Simulation summary

## Nb4AsP3 in Cm, neutral As-on-P antisite (site 5 of 6), 32-atom cell
r²SCAN+D3(BJ)+SOC results
density of states N(E) averaged over approximately EF ± 0.4 eV: 0.240 states/eV per atom

## Mo₂Si₅C₇ in #160, In at the Mo position (site 2 of 2), 12.5% In doping
GFN1-xTB (tight binding) results
density of states N(E) averaged over approximately EF ± 0.4 eV: 0.274 states/eV per atom

## Bi₂Ni in #205, Pb at the Bi position, sublattice concentration 1/16
HSE06 results
density of states N(E) averaged over approximately EF ± 0.4 eV: 0.408 states/eV per atom

## ZrSc₃O in #221, neutral vacancy on the O sublattice, supercell of 35 atoms
PBEsol results
density of states N(E) averaged over approximately EF ± 0.4 eV: 1.192 states/eV per atom

## GaAu₅Ca in #119
LDA results
density of states N(E) averaged over approximately EF ± 0.4 eV: 0.357 states/eV per atom

## Al₃Rh₂Fe in #123, neutral Fe-on-Rh antisite defect, supercell of 24 atoms
r²SCAN results
remark: doubtful
density of states N(E) averaged over approximately EF ± 0.4 eV: 0.355 states/eV per atom
spin polarization near EF: -33.66 %
total magnetic moment per cell: 3.582 μ_B
highest spin magnetic moment among all atomic sites: 2.412 μ_B

## Pd₁₅CaTa₁₆ in #107
BEEF-vdW results
density of states N(E) averaged over approximately EF ± 0.4 eV: 0.762 states/eV per atom

## Pd₆Sb₂P in #157, neutral vacancy on the Pd sublattice (12-fold site), supercell of 27 atoms
HSE06 results
density of states N(E) averaged over approximately EF ± 0.4 eV: 0.424 states/eV per atom

## La6RhCo in R-3, Ru substituting for Rh, 1 in 4
HSE06 results
density of states N(E) averaged over approximately EF ± 0.4 eV: 0.871 states/eV per atom

## Al₃Ni₂CoZr₃ in #189
PBEsol results
density of states N(E) averaged over approximately EF ± 0.4 eV: 0.711 states/eV per atom
Voigt–Reuss–Hill shear modulus: 53.35 GPa
modulus of elasticity (Hill average): 143.1 GPa
elastic constant C11: 224.7 GPa
elastic constant C12: 88.98 GPa
elastic constant C13: 139.6 GPa

## CoTi₆S₂ in #157
PBEsol results
density of states N(E) averaged over approximately EF ± 0.4 eV: 0.755 states/eV per atom

## InLa₂SrN in #123
OFR2 results
density of states N(E) averaged over approximately EF ± 0.4 eV: 0.576 states/eV per atom